| Compound | Space group | Functional | E_form [eV atom⁻¹] |
|---|---|---|---|
| ZnSiN2 | R3m | DFT-PBEsol | -0.62 |
| CdGeN2 | R-3m | PBE+D3(BJ) | 0.11 |
| intermetallic TiWIrAl | F-43m | DFT-PBEsol | -0.35 |
| intermetallic TiIn2 | P4/mmm | SevenNet-l3i5 (machine-learned potential) | -0.06 |
| NbFeSb | F-43m | DFT-PBEsol | -0.42 |
| intermetallic W3Ta2 | R-3m | optB86b-vdW | -0.11 |
| Hf3ZrN4 (hafnium zirconium nitride) | Pm-3m | DFT (r2SCAN) | -1.90 |
| LaRh3B2 | P6/mmm | PET-MAD-S 1.6 (machine-learned potential) | -0.74 |